We ran DFT (r2SCAN) on Ba3Sr3As2PBr3 (Cm) (+1.2% equibiaxial strain in (010)) and found that its a is 8.126 Å, its b is 13.81 Å, its c-axis lattice parameter is 8.205 Å, its mass per unit volume is 4.187 g/cm³, its nearest-neighbor distance averaged over all atoms is 3.175 Å and its distance from barium to the closest atom in its first coordination shell is 3.163 Å. When the barium strontium tungsten oxide Ba2SrWO6 (C2/m) is calculated with DFT (r2SCAN), the a is 10.44 Å, the b is 6.035 Å, the c-axis lattice parameter is 6.138 Å, the mass per unit volume is 6.731 g/cm³, the nearest-neighbor distance averaged over all atoms is 2.131 Å and the angle β between the conventional lattice vectors a and c is 125.0 degrees.